First-principles data

When Na₂CaNiF₆ in P2₁/c, monoclinic is calculated with r2SCAN+U, the magnetisation is 0.18 T.

We ran r2SCAN meta-GGA on La₄YN₄ in C2/m, monoclinic and found that its shear modulus is 55.0 GPa, its Young's modulus is 134 GPa, its Poisson ratio is 0.22, its density is 6.56 g/cm³, its hydrostatic bulk modulus is 78.2 GPa and its universal anisotropy index is 0.05.